Calculated properties

Within r2SCAN+rVV10, a substitutional Sb impurity at the Os site (Sb(Os)) in osmium tetrabromide [Cmmm] (1 out of 6) is found to have an a-axis lattice constant of 8.418 angstrom, a lattice parameter b of 8.881 angstrom, a cell parameter along the c axis of 3.805 angstrom, an average of the 6 shortest interatomic distances from the doping site of 2.718 angstrom and a ΔV_atom/V_atom of 2.463 %. Within r2SCAN meta-GGA, a substitutional Cu impurity at the Hf site (Cu(Hf)) in dihafnium silicide [I4/mcm] (1 out of 16) is found to have an a-axis lattice constant of 6.514 angstrom, a cell parameter along the c axis of 5.173 angstrom, an average of the 15 shortest interatomic distances from the doping site of 3.149 angstrom and a ΔV_atom/V_atom of -1.291 %. wolframite-type scandium tantalate [P2/c] was studied in GGA-PBEsol, where its a-axis lattice constant equals 4.797 angstrom, its lattice parameter b equals 5.670 angstrom and its cell parameter along the c axis equals 5.094 angstrom. A substitutional Lu impurity at the Hf site (Lu(Hf)) (site 2 of 3) in ordered Hf₀.₇₅Ti₀.₂₅S₂ [P2] (1 out of 6) was studied in r2SCAN meta-GGA, where its a-axis lattice constant equals 5.715 angstrom, its lattice parameter b equals 7.176 angstrom, its cell parameter along the c axis equals 6.334 angstrom, its average of the 6 shortest interatomic distances from the doping site equals 2.641 angstrom and its ΔV_atom/V_atom equals 1.560 %. ordered Cd₀.₅Zn₀.₅S₀.₂₅Se₀.₇₅ [R3m] was studied in r2SCAN meta-GGA, where its a-axis lattice constant equals 4.102 angstrom and its cell parameter along the c axis equals 40.90 angstrom. Within HSE06 hybrid DFT, Au substituting for Al (site 4 of 4) in kyanite (Al2SiO5) [P-1] (1 in 8) is found to have an a-axis lattice constant of 5.687 angstrom, a lattice parameter b of 7.219 angstrom, a cell parameter along the c axis of 7.978 angstrom, an average of the 6 shortest interatomic distances from the doping site of 2.123 angstrom and a ΔV_atom/V_atom of 4.868 %. Within r2SCAN+D3(BJ), As substituting for S (next to 3 Ta) in HfTaS2Te2 [P3m1] (1 in 8) is found to have an a-axis lattice constant of 3.665 angstrom, a cell parameter along the c axis of 12.78 angstrom, an average of the 3 shortest interatomic distances from the doping site of 2.558 angstrom and a ΔV_atom/V_atom of 0.561 %. S substituting for O (site 1 of 2) in Ca3MoO6 [R-3] (1 in 24) was studied in HSE06 hybrid DFT, where its a-axis lattice constant equals 9.409 angstrom, its cell parameter along the c axis equals 11.04 angstrom, its d_avg (doped site to nearest atom) equals 2.470 angstrom and its ΔV_atom/V_atom equals 3.184 %. Within GGA-PBEsol, GdSn₃ [P4/mmm] is found to have an a-axis lattice constant of 4.646 angstrom and a cell parameter along the c axis of 4.650 angstrom. Within HSE06 hybrid DFT, P substituting for O (site 3 of 3) in WAlO4 [C2/m] (1 in 24) is found to have an a-axis lattice constant of 9.212 angstrom, a lattice parameter b of 5.868 angstrom, a cell parameter along the c axis of 4.625 angstrom, an average of the 3 shortest interatomic distances from the doping site of 2.315 angstrom and a ΔV_atom/V_atom of 5.736 %. Rb2PdF3Br [Amm2] was studied in r2SCAN meta-GGA, where its a-axis lattice constant equals 3.860 angstrom, its lattice parameter b equals 10.30 angstrom and its cell parameter along the c axis equals 7.948 angstrom. A substitutional Ga impurity at the Zn site (Ga(Zn)) in Rb₂ZnPo₂ [Ibam] (1 out of 6) was studied in r2SCAN meta-GGA, where its a-axis lattice constant equals 7.723 angstrom, its lattice parameter b equals 14.99 angstrom, its cell parameter along the c axis equals 7.312 angstrom, its average of the 4 shortest interatomic distances from the doping site equals 2.923 angstrom and its ΔV_atom/V_atom equals 0.952 %. A substitutional Ti impurity at the Hf site (Ti(Hf)) (site 1 of 2) in Hf₂ZrVSe₈ [P2/m] (1 out of 4) was studied in rVV10, where its a-axis lattice constant equals 6.433 angstrom, its lattice parameter b equals 3.709 angstrom, its cell parameter along the c axis equals 12.25 angstrom, its average of the 6 shortest interatomic distances from the doping site equals 2.635 angstrom and its ΔV_atom/V_atom equals -1.045 %. Nb substituting for Sc (14-fold site) in Sc3VRu4 [P4/mmm] (1 in 12) was studied in r2SCAN meta-GGA, where its a-axis lattice constant equals 3.124 angstrom, its cell parameter along the c axis equals 12.69 angstrom, its average of the 14 shortest interatomic distances from the doping site equals 2.896 angstrom and its ΔV_atom/V_atom equals -0.087 %. A substitutional Ga impurity at the Ge site (Ga(Ge)) (site 3 of 3) in ordered Sn₀.₁₂₅Ge₀.₇₅Si₀.₁₂₅ [I4̄] (1 out of 24) was studied in r2SCAN meta-GGA, where its a-axis lattice constant equals 5.738 angstrom, its cell parameter along the c axis equals 11.56 angstrom, its average of the 4 shortest interatomic distances from the doping site equals 2.442 angstrom and its ΔV_atom/V_atom equals 0.028 %. In₂AlAs₂Sb [I4̄m2] was studied in r2SCAN meta-GGA, where its a-axis lattice constant equals 4.315 angstrom and its cell parameter along the c axis equals 18.32 angstrom. A substitutional Na impurity at the Hf site (Na(Hf)) (4-fold site) in Hf₃Ge₂ [P4/mbm] (1 out of 18) was studied in r2SCAN meta-GGA, where its a-axis lattice constant equals 7.115 angstrom, its cell parameter along the c axis equals 3.721 angstrom, its average of the 4 shortest interatomic distances from the doping site equals 2.807 angstrom and its ΔV_atom/V_atom equals 0.457 %. Within r2SCAN meta-GGA, O substituting for N (next to 1 In, 3 Sc and 2 Y) in YSc4InN6 [Pm] (1 in 12) is found to have an a-axis lattice constant of 5.651 angstrom, a lattice parameter b of 3.241 angstrom, a cell parameter along the c axis of 7.929 angstrom, an average of the 6 shortest interatomic distances from the doping site of 2.352 angstrom and a ΔV_atom/V_atom of -0.340 %. A substitutional Nb impurity at the Ta site (Nb(Ta)) in TaSi₃C₄ [Amm2] (1 out of 4) was studied in r2SCAN meta-GGA, where its a-axis lattice constant equals 3.145 angstrom, its lattice parameter b equals 6.412 angstrom, its cell parameter along the c axis equals 9.027 angstrom, its average of the 4 shortest interatomic distances from the doping site equals 2.061 angstrom and its ΔV_atom/V_atom equals 0.055 %. Within r2SCAN meta-GGA, ordered In₀.₁₂₅Ga₀.₈₇₅As₀.₃₇₅Sb₀.₆₂₅ [Pm] is found to have an a-axis lattice constant of 6.985 angstrom, a lattice parameter b of 4.234 angstrom and a cell parameter along the c axis of 14.72 angstrom. A substitutional Nb impurity at the Ni site (Nb(Ni)) in CsCl-type nickel monoaluminide (1 out of 16) was studied in r2SCAN meta-GGA, where its a-axis lattice constant equals 2.894 angstrom, its average of the 8 shortest interatomic distances from the doping site equals 2.609 angstrom and its ΔV_atom/V_atom equals 3.268 %. Within r2SCAN meta-GGA, La2MnPt4Si3 [P-4m2] (remark: not the ground state) is found to have an a-axis lattice constant of 4.301 angstrom and a cell parameter along the c axis of 10.08 angstrom. NbRhCo4 [F-43m] was studied in r2SCAN meta-GGA, where its a-axis lattice constant equals 6.674 angstrom. Within r2SCAN meta-GGA, a substitutional Cd impurity at the Si site (Cd(Si)) (site 1 of 8) in 24R-silicon carbide (doped with 12.5% cadmium) is found to have an a-axis lattice constant of 3.085 angstrom, a cell parameter along the c axis of 63.71 angstrom, an average of the 4 shortest interatomic distances from the doping site of 2.276 angstrom and a ΔV_atom/V_atom of 5.897 %. Within r2SCAN meta-GGA, a substitutional Te impurity at the Bi site (Te(Bi)) in tristrontium dibismuthide [R3̄] (doped with 16.7% tellurium) is found to have an a-axis lattice constant of 9.872 angstrom, a cell parameter along the c axis of 21.17 angstrom, an average of the 8 shortest interatomic distances from the doping site of 3.553 angstrom and a ΔV_atom/V_atom of -1.887 %. Ti₃MoAl₂ [P3̄m1] was studied in r2SCAN meta-GGA, where its a-axis lattice constant equals 4.476 angstrom, its cell parameter along the c axis equals 5.511 angstrom, its theoretical density equals 5.097 g/cc, its average nearest-neighbor distance equals 2.690 angstrom and its smallest interatomic separation equals 2.658 angstrom. Within r2SCAN+rVV10, a substitutional Mn impurity at the Nb site (Mn(Nb)) in 2H-niobium disulfide [P6₃/mmc] (1 out of 8) is found to have an a-axis lattice constant of 3.327 angstrom, a cell parameter along the c axis of 12.06 angstrom, an average of the 6 shortest interatomic distances from the doping site of 2.382 angstrom and a ΔV_atom/V_atom of -0.474 %. A (001) film of PtCu4 (about 7 Å thick) was studied in GGA-PBEsol, where its a-axis lattice constant equals 5.748 angstrom, its average nearest-neighbor distance equals 2.512 angstrom and its vertical height h between the lowest and highest atoms equals 5.508 angstrom. A substitutional Y impurity at the Ag site (Y(Ag)) in L1₂-ordered Pt₃Ag (doped with 25% yttrium) was studied in r2SCAN meta-GGA, where its a-axis lattice constant equals 4.004 angstrom, its average of the 12 shortest interatomic distances from the doping site equals 2.858 angstrom and its ΔV_atom/V_atom equals 2.718 %. A substitutional Ge impurity at the Mg site (Ge(Mg)) (4-fold site) in hexagonal magnesium boron nitride (1 out of 24) was studied in HSE06 hybrid DFT, where its a-axis lattice constant equals 3.576 angstrom, its cell parameter along the c axis equals 15.79 angstrom, its average of the 4 shortest interatomic distances from the doping site equals 2.224 angstrom and its ΔV_atom/V_atom equals 1.000 %. A substitutional Cd impurity at the Si site (Cd(Si)) in stannite Cu₂ZnSiTe₄ (1 out of 4) was studied in r2SCAN meta-GGA, where its a-axis lattice constant equals 5.957 angstrom, its cell parameter along the c axis equals 12.16 angstrom, its average of the 4 shortest interatomic distances from the doping site equals 2.766 angstrom and its ΔV_atom/V_atom equals 1.425 %. Ni₅InSn₂ [Cmmm] was studied in r2SCAN meta-GGA, where its a-axis lattice constant equals 6.811 angstrom, its lattice parameter b equals 8.065 angstrom, its cell parameter along the c axis equals 4.071 angstrom, its theoretical density equals 9.588 g/cc, its average nearest-neighbor distance equals 2.576 angstrom and its mean separation ⟨d⟩ between indium and its 12 closest neighbors equals 2.751 angstrom.